C6H7NS [Pc] by r²SCAN+rVV10 → average QTAIM atomic volume of C 11.0 Å³, average QTAIM atomic volume of H 5.1 Å³, average QTAIM atomic volume of N 14.1 Å³, average QTAIM atomic volume of S 31.5 Å³
intermetallic YCrIn5 [P4/mmm] by DFT-r2SCAN → average QTAIM atomic volume of Y 17.2 Å³, average QTAIM atomic volume of Cr 15.3 Å³, average QTAIM atomic volume of In 27.0 Å³
Ni3Co3Te2O16 [Cm] by r²SCAN+U → average QTAIM atomic volume of Ni 7.1 Å³, average QTAIM atomic volume of Co 7.1 Å³, average QTAIM atomic volume of Te 8.9 Å³, average QTAIM atomic volume of O 11.6 Å³
SnS2 (tin(IV) sulfide) [R-3m] by r²SCAN+rVV10 → average QTAIM atomic volume of Sn 14.4 Å³, average QTAIM atomic volume of S 27.4 Å³
intermetallic Co3Ir [Cmmm] by DFT-r2SCAN → average QTAIM atomic volume of Co 10.6 Å³, average QTAIM atomic volume of Ir 16.4 Å³
rubidium sodium actinium iodide (RbNa2AcI6) [R3] by r²SCAN+rVV10 → average QTAIM atomic volume of Rb 30.2 Å³, average QTAIM atomic volume of Na 10.2 Å³, average QTAIM atomic volume of Ac 27.7 Å³, average QTAIM atomic volume of I 58.2 Å³
C14H10ClP [P2_1] by r²SCAN+rVV10 → average QTAIM atomic volume of C 11.0 Å³, average QTAIM atomic volume of H 6.5 Å³, average QTAIM atomic volume of P 18.7 Å³, average QTAIM atomic volume of Cl 30.8 Å³
strontium tin germanide (SrSnGe) [P3m1] by DFT-r2SCAN → average QTAIM atomic volume of Sr 21.1 Å³, average QTAIM atomic volume of Sn 35.4 Å³, average QTAIM atomic volume of Ge 31.4 Å³
SrMg2Pd3 [P6/mmm] by DFT-r2SCAN → average QTAIM atomic volume of Sr 20.2 Å³, average QTAIM atomic volume of Mg 6.5 Å³, average QTAIM atomic volume of Pd 28.8 Å³
intermetallic TiTaRh2 [P4/mmm] by DFT-r2SCAN → average QTAIM atomic volume of Ti 9.6 Å³, average QTAIM atomic volume of Ta 14.2 Å³, average QTAIM atomic volume of Rh 18.5 Å³
intermetallic V4CoIr4 [I4/mmm] by DFT-r2SCAN → average QTAIM atomic volume of V 10.2 Å³, average QTAIM atomic volume of Co 10.3 Å³, average QTAIM atomic volume of Ir 17.2 Å³
palladium bismuth selenide (Pd8BiSe2) [P-1] by DFT-r2SCAN → average QTAIM atomic volume of Pd 16.6 Å³, average QTAIM atomic volume of Bi 20.5 Å³, average QTAIM atomic volume of Se 16.5 Å³
lithium yttrium aluminum sulfide (Li3Y2AlS6) [C2/m] by DFT-r2SCAN → average QTAIM atomic volume of Li 3.9 Å³, average QTAIM atomic volume of Y 14.0 Å³, average QTAIM atomic volume of Al 5.0 Å³, average QTAIM atomic volume of S 30.7 Å³
intermetallic SrMg2Pd [Cmcm] by DFT-r2SCAN → average QTAIM atomic volume of Sr 22.4 Å³, average QTAIM atomic volume of Mg 15.6 Å³, average QTAIM atomic volume of Pd 48.1 Å³
Sc3CoPd [Fmmm] by DFT-r2SCAN → average QTAIM atomic volume of Sc 12.5 Å³, average QTAIM atomic volume of Co 25.4 Å³, average QTAIM atomic volume of Pd 29.3 Å³
intermetallic Ba3Au8Bi3 [C2/m] by r²SCAN+rVV10 → average QTAIM atomic volume of Ba 25.8 Å³, average QTAIM atomic volume of Au 25.5 Å³, average QTAIM atomic volume of Bi 27.5 Å³